Calculated properties

compound, symmetry, method, density [g/cm³], energy above competing phases [meV/atom], cohesive energy [eV/atom], states at Fermi level [per eV per atom]
orthorhombic YRu2SiC, "Cmcm, No. 63", r²SCAN, 7.36, -75, 6.49, 0.45
orthorhombic BaAcAl6, "Pmm2, No. 25", r²SCAN, 4.33, 11, 3.74, 0.38